## Mg2In4SbAs (Cc)
WC results
remark: doubtful: the cell and its end members may not have kept one structure
energy of mixing from MgIn2Sb and MgIn2As in the Cm structure: 2.168 meV/atom